DFT results

cubic ScNi$_2$(110)/trigonal BeF$_2$(10-10)
functional: r2SCAN+rVV10 with HSE06 band edges
remark: this method failed a lab check: a barrier's change between two metals on one substrate
E$_c$ − E$_F$ at the interface: 2.89 eV
E$_F$ − E$_v$ at the interface: 8.17 eV

Ta(110) on LiAlO2(100) (γ-LiAlO2 structure)
functional: r2SCAN+rVV10 with HSE06 band edges
E$_c$ − E$_F$ at the interface: 2.17 eV

monolayer BiOCl on 1T-TaSe2
functional: r2SCAN+rVV10 with HSE06 band edges
remark: this method failed a lab check: a barrier's change between two contacts, against spectra
E$_c$ − E$_F$ at the interface: 0.37 eV

monolayer BiOI on RuO2(110)
functional: r2SCAN+rVV10 with HSE06 band edges
remark: this method failed a lab check: a barrier's change between two contacts, against spectra
E$_c$ − E$_F$ at the interface: 0.192 eV

single-layer Bi$_2$Se$_3$ supported on Ti$_2$CCl$_2$
functional: r2SCAN+rVV10 with HSE06 band edges
remark: this method failed a lab check: a barrier's change between two contacts, against spectra
E$_c$ − E$_F$ at the interface: -0.722 eV

single-layer PbI$_2$ supported on TaSe$_2$
functional: r2SCAN+rVV10 with HSE06 band edges
remark: this method failed a lab check: a barrier's change between two contacts, against spectra
E$_c$ − E$_F$ at the interface: 1.195 eV

single-layer Bi$_2$Te$_3$ supported on Al(110)
functional: r2SCAN+rVV10 with HSE06 band edges
remark: this method failed a lab check: a barrier's change between two contacts, against spectra
E$_c$ − E$_F$ at the interface: -0.962 eV
E$_F$ − E$_v$ at the interface: 1.40 eV

amorphous Ti0.7Y0.3O1.85 on AlGaAs2
functional: r2SCAN with hybrid band edges
remark: a learned potential made the glass; this method failed its lab check
ΔE$_c$ (insulator relative to the semiconductor): 0.266 eV

Dy on β-Ga2O3(-201)
functional: r2SCAN with HSE06 band edges
remark: this method failed its lab check; 4f levels left out
E$_c$ − E$_F$ at the interface: -0.09 eV
E$_F$ − E$_v$ at the interface: 4.28 eV

film of Pd(111) on β-NaFeO2-structured LiGaO$_2$(100)
functional: r2SCAN+rVV10 with HSE06 band edges
E$_c$ − E$_F$ at the interface: 2.27 eV

Pm-3n Nb3Sn(111) on P-62m CaAgAs(10-10)
functional: r2SCAN+rVV10 with HSE06 band edges
remark: this method failed a lab check: a barrier's change between two metals on one substrate
E$_c$ − E$_F$ at the interface: -0.04 eV
E$_F$ − E$_v$ at the interface: 0.10 eV

monolayer Bi2Se3 on HfTe2
functional: r2SCAN+rVV10 with HSE06 band edges
remark: this method failed a lab check: a barrier's change between two contacts, against spectra
E$_c$ − E$_F$ at the interface: -0.555 eV

P4/nmm HfSiS(001) on Fm-3m PbS(110)
functional: r2SCAN+rVV10 with HSE06 band edges
remark: this method failed a lab check: a barrier's change between two metals on one substrate
E$_c$ − E$_F$ at the interface: 0.24 eV
E$_F$ − E$_v$ at the interface: 0.06 eV

single-layer BiOCl supported on Rh(111)
functional: r2SCAN+rVV10 with HSE06 band edges
remark: this method failed a lab check: a barrier's change between two contacts, against spectra
E$_c$ − E$_F$ at the interface: -0.212 eV

film of W(110) on berlinite-structured AlPO$_4$(10−12)
functional: r2SCAN+rVV10 with HSE06 band edges
E$_c$ − E$_F$ at the interface: 3.21 eV

ScNi2Ga on InGaP2(110)
functional: r2SCAN with HSE06 band edges
remark: this method failed its lab check
E$_c$ − E$_F$ at the interface: 0.65 eV
E$_F$ − E$_v$ at the interface: 1.08 eV

cubic RuAl(100)/orthorhombic Sr$_2$Nb$_2$O$_7$(010)
functional: r2SCAN+rVV10 with HSE06 band edges
remark: this method failed a lab check: a barrier's change between two metals on one substrate
E$_c$ − E$_F$ at the interface: 0.02 eV

monolayer BiOBr on Re(0001)
functional: r2SCAN+rVV10 with HSE06 band edges
remark: this method failed a lab check: a barrier's change between two contacts, against spectra
E$_c$ − E$_F$ at the interface: -0.661 eV

Fm-3m ScAs(100) on P21/m Bi2In4S9(001)
functional: r2SCAN+rVV10 with HSE06 band edges
remark: this method failed a lab check: a barrier's change between two metals on one substrate
E$_c$ − E$_F$ at the interface: 0.53 eV

hexagonal Pd$_2$Si(10-10)/triclinic HfZrO$_4$(101) [baddeleyite (-101)]
functional: r2SCAN+rVV10 with HSE06 band edges
remark: this method failed a lab check: a barrier's change between two metals on one substrate
E$_c$ − E$_F$ at the interface: 1.72 eV
E$_F$ − E$_v$ at the interface: 3.65 eV

trigonal Ta$_2$N(10-10)/cubic Bi$_4$Si$_3$O$_{12}$(100)
functional: r2SCAN+rVV10 with HSE06 band edges
remark: this method failed a lab check: a barrier's change between two metals on one substrate
E$_c$ − E$_F$ at the interface: 1.92 eV

tetragonal TiAl(110)/cubic Rb$_3$AuO(100)
functional: r2SCAN+rVV10 with HSE06 band edges
remark: this method failed a lab check: a barrier's change between two metals on one substrate
E$_c$ − E$_F$ at the interface: -0.08 eV
E$_F$ − E$_v$ at the interface: 1.04 eV

Mg$_2$Cu–In$_2$AsP(001) interface
functional: r2SCAN with HSE06 band edges
remark: this method failed its lab check
E$_c$ − E$_F$ at the interface: -0.30 eV

I4/mcm Fe2B(101) on Cmcm TlI(010)
functional: r2SCAN+rVV10 with HSE06 band edges
remark: this method failed a lab check: a barrier's change between two metals on one substrate
E$_c$ − E$_F$ at the interface: 0.53 eV

tetragonal Nb$_4$O$_5$(201)/hexagonal TlInS$_2$(0001)
functional: r2SCAN+rVV10 with HSE06 band edges
remark: this method failed a lab check: a barrier's change between two metals on one substrate
E$_c$ − E$_F$ at the interface: -0.21 eV

film of TiN(001) on berlinite-structured AlPO$_4$(10−12)
functional: r2SCAN+rVV10 with HSE06 band edges
E$_c$ − E$_F$ at the interface: 1.60 eV

tetragonal TaAs(001)/HfO$_2$(100) [Pca2$_1$]
functional: r2SCAN+rVV10 with HSE06 band edges
remark: this method failed a lab check: a barrier's change between two metals on one substrate
E$_c$ − E$_F$ at the interface: 1.73 eV
E$_F$ − E$_v$ at the interface: 4.31 eV

monoclinic NbSb$_2$(001)/orthorhombic Bi$_2$SiO$_5$(100)
functional: r2SCAN+rVV10 with HSE06 band edges
remark: this method failed a lab check: a barrier's change between two metals on one substrate
E$_c$ − E$_F$ at the interface: 0.85 eV

hexagonal Hf(10-10)/rhombohedral Ba$_2$BiSbO$_6$(10-11)
functional: r2SCAN+rVV10 with HSE06 band edges
remark: this method failed a lab check: a barrier's change between two metals on one substrate
E$_c$ − E$_F$ at the interface: 0.14 eV

film of TiAl(101) on Si$_3$N$_4$(10−10) (α-silicon nitride type)
functional: r2SCAN+rVV10 with HSE06 band edges
E$_c$ − E$_F$ at the interface: 3.50 eV

cubic Mo(110)/cubic IrSb$_3$(110)
functional: r2SCAN+rVV10 with HSE06 band edges
remark: this method failed a lab check: a barrier's change between two metals on one substrate
E$_c$ − E$_F$ at the interface: 0.58 eV
E$_F$ − E$_v$ at the interface: 0.12 eV

tetragonal YB$_4$(100)/orthorhombic BiCuS$_2$(100)
functional: r2SCAN+rVV10 with HSE06 band edges
remark: this method failed a lab check: a barrier's change between two metals on one substrate
E$_c$ − E$_F$ at the interface: -0.05 eV